Computed values

Crystal & Space group & Case & Functional & Remark & Substitutional energy [eV] \\
\hline
hexagonal Zr5Sn3Si & P63/mcm & arsenic atom occupying a silicon lattice site, 1 in 4 & DFT (LDA) & doubtful: it includes the strain energy of another functional's geometry & -0.70 \\
trigonal SbTe & P-3m1 & platinum atom occupying an antimony lattice site (site 3 of 3), 1 in 18 & HSE06+D3(BJ) & doubtful: it includes the strain energy of another functional's geometry & 0.20 \\
gamma-CuTi-type TiAg & - & cadmium atom occupying a silver lattice site, 1 in 16 & PET-MAD-S 1.6 (machine-learned potential) & - & -0.10 \\
tetragonal HfNi2Si2 & I4/mmm & germanium atom occupying a nickel lattice site, 1 in 10 & TM & doubtful: it includes the strain energy of another functional's geometry & 1.99 \\
Sr2RuPt3Ge4 & P-4m2 & Ag substituting for Pt (4-fold site), 1 in 9 & SOGGA11 & - & 1.55 \\
orthorhombic Sc2InAl3N6 & Pmm2 & zinc atom occupying an aluminum lattice site (site 3 of 3), 1 in 12 & DFT-HSE06 & - & 4.53 \\
In6GaP7 & P1 & Se substituting for P (site 2 of 4), 1 in 14 & DFT-r2SCAN & doubtful & 0.36 \\
cubic ScTaAl4 & F-43m & hafnium atom occupying a scandium lattice site, 1 in 4 & r²SCAN+rVV10+SOC & - & 0.12 \\
Mg2TiO4 & P4122 & Bi substituting for Ti, 1 in 4 & AM05 & doubtful: it includes the strain energy of another functional's geometry & 7.68 \\
tetragonal La2PtPd3Al4 & P-4m2 & nickel atom occupying an aluminum lattice site (site 2 of 3), 1 in 16 & DFT-PBEsol & - & 1.30 \\
monoclinic Ga3AlBAs5 & Cm & iron atom occupying a gallium lattice site (site 2 of 3), 1 in 15 & DFT-PBEsol & - & 1.91 \\
cubic AlVO4 & F-43m & germanium atom occupying an aluminum lattice site, 1 in 8 & DFT-PBEsol & - & 4.92 \\
tetragonal TaVRh6 & P4/mmm & titanium atom occupying a tantalum lattice site, 1 in 4 & DFT-PBEsol & - & -0.26 \\
monoclinic Fe2CoGaC & P2/m & nitrogen atom occupying a carbon lattice site, 1 in 6 & PET-OMat-S (machine-learned potential) & - & -0.49 \\
Zn2GeO4 & R-3 & Ga substituting for Ge, 1 in 6 & DFT-r2SCAN & - & 1.99 \\
Ge3Si & R-3 & Mn substituting for Si, 1 in 16 & DFT (LDA) & doubtful: it includes the strain energy of another functional's geometry & 0.96 \\
monoclinic ordered Sn0.25Ge0.3125Si0.4375 & Cm & lead atom occupying a silicon lattice site (site 1 of 7), 1 in 14 & DFT-r2SCAN & - & 0.82 \\
CuMoO4-III & P-1 & rhenium atom occupying a copper lattice site, 1 in 4 & mBEEF & not the ground state; doubtful: it includes the strain energy of another functional's geometry & 0.34 \\
orthorhombic SnGa2O4 & Ama2 & nitrogen atom occupying an oxygen lattice site (site 1 of 3), 1 in 24 & DFT-HSE06 & doubtful: it includes the strain energy of another functional's geometry & 4.53 \\
tetragonal W2Rh9Zn & P4/mmm & lithium atom occupying a zinc lattice site, 1 in 4 & SevenNet-l3i5 (machine-learned potential) & - & 0.18 \\
orthorhombic La2Au4Ga3Al & C222 & silver atom occupying a gold lattice site (site 2 of 3), 1 in 12 & DFT-r2SCAN & doubtful: it includes the strain energy of another functional's geometry & 0.63 \\
Pb3Sn3SSe5 & P3m1 & Sb substituting for Sn (site 2 of 3), 1 in 12 & WC & doubtful: it includes the strain energy of another functional's geometry & 1.04 \\
trigonal SrAg6In4 & P3 & germanium atom occupying an indium lattice site (11-fold site), 1 in 12 & DFT-PBEsol & - & 0.28 \\
ZrTiSnS6 & - & bromine atom occupying a sulfur lattice site (site 1 of 2) in a sheet, 1 in 24 & r²SCAN+rVV10 & - & -0.63 \\
BaScO3 & Pm-3m & In substituting for Sc, 1 in 8 & DFT-HSE06 & - & 5.50 \\
tetragonal Cu2InMnSe4 & I-42m & nickel atom occupying a manganese lattice site, 1 in 4 & MACE-MPA-0 (machine-learned potential) & - & 0.87 \\
SrIr2Ge2 & I4/mmm & Pt substituting for Ir, 1 in 10 & r²SCAN-L & doubtful: it includes the strain energy of another functional's geometry & -0.05 \\
monoclinic Au7AgIn2Sb2 & C2/m & bismuth atom occupying an antimony lattice site, 1 in 4 & r²SCAN+SOC & doubtful: it includes the strain energy of another functional's geometry & 0.21 \\
trigonal In2NP & P3m1 & carbon atom occupying a phosphorus lattice site (site 1 of 2), 1 in 8 & MACE-MPA-0 (machine-learned potential) & - & 2.03 \\
Ti4WRu3 & P4/mmm & Mn substituting for Ti (8-fold site), 1 in 16 & PET-OMat-S (machine-learned potential) & - & 1.64 \\
tetragonal LaRuGe3 & I4mm & arsenic atom occupying a germanium lattice site (5-fold site), 1 in 15 & r²SCAN+rVV10 & - & -0.53 \\
rhombohedral MgIn8Bi6 & R-3 & antimony atom occupying a bismuth lattice site, 1 in 12 & DFT-r2SCAN & - & -0.16 \\